Calculations on a beryllium-for-silicon substitution (Be_Si) in 3C-SiC (lowest formation energy configuration for each q) with DD-r²SCAN (remark: the spin is unsure; not checked against measurements) yield a charge-state transition level (0/-) referenced to the VBM of 0.60 eV, a ∂(ε(0/-1) − E_VBM)/∂P of 0 meV/GPa and a d(E_C − E_T)/dp, 0/-1 level of -2 meV/GPa. As measured, SiC (6H, P63mc) has a defect level above the valence band of 0.42 eV (for Be, acceptor, shallow Be centres at Si site). Calculations on O on P's site next to a vacancy of Ga in zinc-blende GaP [F-43m] (in its lowest form at each charge) with DD-r²SCAN (remark: not checked against measurements) yield a charge-state transition level (-/2-) referenced to the VBM of 0.88 eV, a ∂(ε(-1/-2) − E_VBM)/∂P of -11 meV/GPa and a d(E_C − E_T)/dp, -1/-2 level of -7 meV/GPa. With HSE06, we obtain for a nickel-for-hafnium substitution (Ni_Hf) in monoclinic HfO2 (net spin moment: 2 μB for charge +2, 1 μB for charge +1) (remark: the same atoms are lower as another defect; the host itself traps this carrier about as well) a charge-state transition level (2+/+) referenced to the VBM of 0.33 eV and a charge-state transition level (2+/+) under the CBM of 5.39 eV. Calculations on Cr on W's site beside an adatom of H in free-standing monolayer 2H-WS2 with r²SCAN+rVV10 (remark: such values missed their lab check) yield a charge-state transition level (+/0) referenced to the VBM of 0.19 eV, a charge-state transition level (+/0) under the CBM of 1.78 eV, an ε(+1/0) − E_vac of -5.76 eV, a charge-state transition level (0/-) referenced to the VBM of 1.71 eV, a charge-state transition level (0/-) under the CBM of 0.26 eV and an ε(0/-1) − E_vac of -4.24 eV. Calculations on Cu on W's site in free-standing monolayer 2H-WSe2 with r²SCAN+rVV10 + spin-orbit coupling (remark: such values missed their lab check) yield a charge-state transition level (-/2-) referenced to the VBM of 1.75 eV, a charge-state transition level (-/2-) under the CBM of -0.34 eV and an ε(-1/-2) − E_vac of -3.34 eV. With DD-RSH-CAM, we obtain for interstitial H in α-Si3N4 [P31c] (remark: a lower state may be missing; this method missed its lab check) a charge-state transition level (+/-) referenced to the VBM of 4.40 eV and a charge-state transition level (+/-) under the CBM of 2.85 eV. With rev-vdW-DF2, we obtain for the Au adatom defect in free-standing monolayer GaSe (remark: such values missed their lab check) a charge-state transition level (+/0) referenced to the VBM of 0.65 eV, a charge-state transition level (+/0) under the CBM of 1.21 eV, an ε(+1/0) − E_vac of -5.37 eV, a charge-state transition level (0/-) referenced to the VBM of 1.69 eV, a charge-state transition level (0/-) under the CBM of 0.17 eV and an ε(0/-1) − E_vac of -4.33 eV. Calculations on a tungsten interstitial defect (W_i) in tetragonal BaTiO3 [P4mm] with r²SCAN with HSE06 band edges (remark: the perfect host is probably unstable at 0 K; a lower state may be missing; spin-orbit coupling matters here, and is left out; less sure for a partly filled d or f shell; the host's gap is unsure; the guest may have taken a host atom's site) yield a charge-state transition level (4+/3+) referenced to the VBM of 2.69 eV and a charge-state transition level (4+/3+) under the CBM of 0.62 eV. Calculations on a lanthanum monovacancy (V_La) in A-La2O3 (net spin moment: 1 μB for charge -2, 0 μB for charge -3) with r2SCAN (remark: one charge is never the lowest (negative U); this method missed its lab check) yield a charge-state transition level (2-/3-) referenced to the VBM of 0.36 eV and a charge-state transition level (2-/3-) under the CBM of 3.87 eV. With dielectric-dependent range-separated hybrid r²SCAN, we obtain for Cr_Mo point defect in suspended monolayer 2H-MoTe2 (remark: the defect holds the carrier little better than the perfect sheet does; such values missed their lab check) a charge-state transition level (-/2-) referenced to the VBM of 1.97 eV, a charge-state transition level (-/2-) under the CBM of -0.07 eV and an ε(-1/-2) − E_vac of -3.43 eV. Calculations on a ruthenium-for-zirconium substitution (Ru_Zr) in monoclinic ZrO2 [P21/c] (μ_tot(q = -3) = 1 μB, μ_tot(q = -4) = 0 μB, q = -3 in a metastable atomic configuration) with HISS (remark: one charge is never the lowest (negative U); this method missed its lab check) yield a charge-state transition level (3-/4-) referenced to the VBM of 5.57 eV and a charge-state transition level (3-/4-) under the CBM of 0.56 eV. Calculations on (NH3)_S in free-standing monolayer 2H-MoS2 with r²SCAN+rVV10 + spin-orbit coupling (remark: the same atoms are lower as another defect; such values missed their lab check) yield a charge-state transition level (+/0) referenced to the VBM of 0.24 eV, a charge-state transition level (+/0) under the CBM of 1.49 eV, an ε(+1/0) − E_vac of -5.88 eV, a charge-state transition level (0/-) referenced to the VBM of 1.60 eV, a charge-state transition level (0/-) under the CBM of 0.13 eV and an ε(0/-1) − E_vac of -4.52 eV.